First-principles data

Q: What does PBEsol give for As substituting for Si (site 2 of 3) in Ir4GeSi3 in Pmc21 (16.7% As)?
A: The density of states within about 0.4 eV of the Fermi level is 0.399 states/eV per atom.

Task: estimate the PBEsol result for substitutional gallium on the platinum site in PdPtSi₂ in Pmc2₁ (1 in 8).
Answer: density of states within about 0.4 eV of the Fermi level 0.289 states/eV per atom

Task: estimate the PBE result for substitutional yttrium on the hafnium site in MoSi2-type Pd₂Hf (under +2.4% of biaxial strain in the (001) plane, 11.1% Y).
Answer: density of states within about 0.4 eV of the Fermi level 0.579 states/eV per atom

Q: What does r²SCAN give for V4ON3 in Pm-3m?
A: The density of states within about 0.4 eV of the Fermi level is 0.877 states/eV per atom, the shear modulus (Hill average) is 124.2 GPa, the Young's modulus (Hill average) is 329.9 GPa, the highest zone-centre vibration of the computed cell is 529.6 cm⁻¹, the energy of mixing from VO and VN in the Fm-3m structure is -9.757 meV/atom and the Poisson's ratio (Hill average) is 0.328.

Q: What does PBE give for a neutral germanium self-interstitial in Si₂CGe in P-4m2 (32-atom cell)?
A: The density of states within about 0.4 eV of the Fermi level is 0.186 states/eV per atom.

Task: estimate the r²SCAN result for substitutional palladium on the cobalt site in fluorite-type CoSi₂ (1 in 8).
Answer: density of states within about 0.4 eV of the Fermi level 0.295 states/eV per atom

Task: estimate the LDA result for substitutional chromium on the tungsten site in Mo₂WC₃ in P-6m2 (1 in 4).
Answer: density of states within about 0.4 eV of the Fermi level 0.219 states/eV per atom

Q: What does AM05 give for NbPS in Immm?
A: The density of states within about 0.4 eV of the Fermi level is 0.497 states/eV per atom.

Q: What does PBE give for a neutral oxygen interstitial defect in WTi₃Si₈ in C2 (36-atom cell)?
A: The density of states within about 0.4 eV of the Fermi level is 0.377 states/eV per atom.

Task: estimate the AM05 result for AlB2-type NbB2 in P6/mmm.
Answer: density of states within about 0.4 eV of the Fermi level 0.317 states/eV per atom

Q: What does revPBE give for Ti₃ZrHf₂H₆ in Pm?
A: The density of states within about 0.4 eV of the Fermi level is 0.589 states/eV per atom.

Q: What does r²SCAN give for TiW3Al2C2 in P3m1?
A: The density of states within about 0.4 eV of the Fermi level is 0.426 states/eV per atom.